DFT results

At the DFT-LDA level, a bilayer of GaSe-type GaInS2 (S-Ga-In-S from the bottom) in AbbA BaaB stacking (sites lettered from the bottom, anions in capitals) (remark: not checked against measurements) shows an energy of the valence band top measured from the vacuum level above of -6.543 eV and an E_CBM w.r.t. the vacuum above the top surface of -5.061 eV.
At the HSE06 on r2SCAN+rVV10 geometries level, monolayer Ge₂SSe in the SnS structure, Ge and S on top, Ge and Se at the bottom (relaxed from a polar start) (remark: not checked against measurements; another form is lower than the polar one) shows a VBM vs. top-side vacuum level at fractional position 0.76 along Γ–X, counted from Γ of -5.375 eV and a CB edge position (0.80 of the way from the zone centre to Y) vs. top vacuum level of -3.206 eV.
At the HSE06 on r2SCAN+rVV10 geometries level, a bilayer of HfSSe (Se-Hf-S from the bottom) on HfSSe (S-Hf-Se from the bottom) in AbC BcA stacking (sites lettered from the bottom, anions in capitals) (remark: not checked against measurements) shows a valence band maximum at the Γ point with respect to the top-surface vacuum level of -6.299 eV, a wavefunction weight on layer 1 from the bottom at the valence band edge Ev of 50 %, a wavefunction weight on layer 2 from the bottom at the valence band edge Ev of 50 %, an E_CBM(M) − E_vac (top side) of -4.868 eV, a fraction of the CBM state localized on layer 1 from the bottom of 50 % and a fraction of the CBM state localized on layer 2 from the bottom of 50 %.
According to rev-vdW-DF2 with spin-orbit coupling, a bilayer of H-MoSTe (S-Mo-Te from the bottom) in AbA CaC stacking (sites lettered from the bottom, anions in capitals) (remark: not checked against measurements; rough, as the gap is nearly or fully closed) has a valence band edge vs. the vacuum level above the top surface (at 0.03 of the way along Γ→K) of -3.531 eV, a wavefunction weight on layer 1 from the bottom at the valence band edge Ev of 97 %, a wavefunction weight on layer 2 from the bottom at the valence band edge Ev of 3 %, a CB edge position (0.56 of the way from the zone centre to K) vs. top vacuum level of -3.530 eV, a fraction of the CBM state localized on layer 1 from the bottom of 4 % and a fraction of the CBM state localized on layer 2 from the bottom of 96 %.
According to rev-vdW-DF2 with spin-orbit coupling, a bilayer of WSiGeN4 (N-Ge-N-W-N-Si-N from the bottom) on WSiGeN4 (N-Si-N-W-N-Ge-N from the bottom) in AbBcBbA BaAcAaB stacking (sites lettered from the bottom, anions in capitals) (remark: not checked against measurements) has a valence band maximum at the Γ point with respect to the top-surface vacuum level of -5.098 eV, a wavefunction weight on layer 1 from the bottom at the valence band edge Ev of 50 %, a wavefunction weight on layer 2 from the bottom at the valence band edge Ev of 50 %, a conduction band minimum at K relative to the top vacuum level of -3.587 eV, a fraction of the CBM state localized on layer 1 from the bottom of 50 % and a fraction of the CBM state localized on layer 2 from the bottom of 50 %.
At the r2SCAN+rVV10 level, a bilayer of MoSiGeN4 (N-Si-N-Mo-N-Ge-N from the bottom) on MoSi2N4 in AbBcBbA CaAbAaC stacking (sites lettered from the bottom, anions in capitals, strained to a common lattice) (remark: not checked against measurements) shows a valence band maximum at the Γ point with respect to the top-surface vacuum level of -5.932 eV, a wavefunction weight on layer 1 from the bottom at the valence band edge Ev of 6 %, a wavefunction weight on layer 2 from the bottom at the valence band edge Ev of 94 %, a conduction band minimum at K relative to the top vacuum level of -4.397 eV, a fraction of the CBM state localized on layer 1 from the bottom of 100 % and a fraction of the CBM state localized on layer 2 from the bottom of 0.00 %.
At the rev-vdW-DF2 level, a 6-layer stack of MoS2 in AbA BcB AbA BcB CaC BcB stacking (sites lettered from the bottom, anions in capitals) (remark: not checked against measurements) shows an energy of the valence band top measured from the vacuum level above of -5.507 eV and an E_CBM w.r.t. the vacuum above the top surface of -4.602 eV.
According to optB86b-vdW, a bilayer of MoSSe (S-Mo-Se from the bottom) on MoSSe (Se-Mo-S from the bottom) in AbA BcB stacking (at +4% biaxial strain, sites lettered from the bottom, anions in capitals) (remark: not checked against measurements) has an energy of the valence band top measured from the vacuum level above of -4.714 eV and an E_CBM w.r.t. the vacuum above the top surface of -4.464 eV.
At the PBEsol with spin-orbit coupling level, single-layer α-In₂Se₃-structured AlInTe₃ with atomic planes Te/Al/Te/In/Te from the bottom up (the polar form is the one with its fourfold metal below, in the reversed form with its fourfold metal above, on the polar form's lattice) (remark: not checked against measurements) shows a valence band maximum at 0.32 of the way from Γ to M relative to the upper vacuum level of -4.643 eV and a CBM with respect to the top-surface vacuum level (at 0.95 of the distance from Γ to M) of -3.756 eV.
According to r2SCAN+rVV10, the AbC BcA-stacked SnSSe/SnSe₂ heterobilayer with SnSSe on top, ordered S-Sn-Se from the bottom (sites lettered from the bottom, anions in capitals, strained to a common lattice) (remark: not checked against measurements) has a valence band maximum at 0.24 of the way from Γ to M relative to the upper vacuum level of -5.967 eV, a wavefunction weight on layer 1 from the bottom at the valence band edge Ev of 100 %, a wavefunction weight on layer 2 from the bottom at the valence band edge Ev of 0.00 %, an E_CBM(M) − E_vac (top side) of -5.257 eV, a fraction of the CBM state localized on layer 1 from the bottom of 24 % and a fraction of the CBM state localized on layer 2 from the bottom of 76 %.
At the DFT-LDA level, a bilayer of α-In2Se3-type In2Te3 (fourfold side up) on α-In2Se3-type In2Te3 (fourfold side down) in AbBcA CaBbC stacking (sites lettered from the bottom, anions in capitals) (remark: not checked against measurements; a layer's own planes slip at some shifts, so it may keep its form only by symmetry) shows an energy of the valence band top measured from the vacuum level above of -4.621 eV and an E_CBM w.r.t. the vacuum above the top surface of -4.298 eV.
At the optB86b-vdW level, an In₂SSe bilayer of GaSe-type layers in AbbA BaaB stacking, the lower layer Se-In-In-S and the upper S-In-In-Se from the bottom (sites lettered from the bottom, anions in capitals) (remark: not checked against measurements) shows an energy of the valence band top measured from the vacuum level above of -5.965 eV and an E_CBM w.r.t. the vacuum above the top surface of -4.726 eV.